Simulation summary

## Si0.5Ge0.5(100)-(2×1) with its dimer atoms each bearing one Cl, etch step (*Ge)(*Si)SiCl2 → the surface without it + SiCl2(g) (SiCl2 leaving; once the site has reacted with 1 HCl), in-plane supercell area: 1.22 nm2
transition-state theory on rev-vdW-DF2//r²SCAN+rVV10 results
remark: r2SCAN+rVV10 missed its lab check on barriers; a lower path may exist; includes the strain of a crowded layer; one random arrangement of the alloy; the products lie above the transition state; the saddle may be that of another motion
log10[k(25 °C)/s⁻¹] for crossing the barrier: -15.0
log10[k(250 °C)/s⁻¹] for crossing the barrier: -2.7
log10[k(600 °C)/s⁻¹] for crossing the barrier: 3.9

## surface reaction MoO(OH)Br2(ads) → MoOBr2(ads) + OH(ads) on Mo/N-terminated β-Mo2N(001)
r²SCAN+rVV10//rev-vdW-DF2 results
remark: the same calculation in rev-vdW-DF2 missed its lab check
activation energy from the adsorbed reactant: 1.02 eV

## gas-phase dissociative ionization e⁻ + Ta(NtBu)H2 → TaH2 + NtBu⁺ (rearranged) + 2 e⁻
CCSD(T)//ωB97X-D3(BJ) results
remark: not checked against measurements; a ground state's spin is unsure
minimum energy thermochemically required for the reaction at 0 K: 12.74 eV

## LaCl3 (10-10), reaction La* + 3 Cl* + 2 CH4(g) → La vacancy + LaCl(CH3)2(g) + 2 HCl(g) at a top La atom (originally bonded to 8 Cl), in-plane supercell area: 1.96 nm2
rev-vdW-DF2//r²SCAN+rVV10 results
remark: r2SCAN+rVV10 missed its lab check on which materials etch
overall energy of reaction per atom etched: 9.88 eV

## isolated neutral F–Cl atom pair, energies in the center-of-mass system, collision at zero impact parameter, lowest state found
scalar-relativistic MP2 results
remark: not checked against measurements
distance of closest approach r0 at E = 1000 eV: 0.3509 Å
distance of closest approach r0 at E = 3000 eV: 0.2154 Å

## (111) γ-surface point halfway along 1/6[11-2] in a random fcc Ag0.917Cu0.083 alloy, local composition same as the bulk alloy (unsegregated)
PBEsol on r²SCAN geometries results
remark: not checked against measurements
gamma-surface energy (GSFE): 113 mJ/m²

## transition state of the gas-phase ligand exchange InCp + Al(CH3)3 → In(CH3) + Al(CH3)2Cp, singlet PES
ωB97X-D3(BJ) results
magnitude of the imaginary vibrational frequency: 42 cm⁻¹
sum of Hirshfeld charges on the atoms of the first reactant: 0.19 e

## amorphous SiO2 with 4.1 Si-CH3 per nm², C atom (bonded to 3 H and O; C-O 1.42 Å; one of 2 alike) of intact adsorbed Hf(OMe)4, coverage 0.69 per nm²
PBEsol ΔSCF on r²SCAN+rVV10 geometries results
remark: its lab check passed, but had no case like this; one small patch, and a learned potential made the glass
C 1s XPS binding energy referred to the vacuum level of the surface before adsorption and calibrated to a single measured peak: 290.62 eV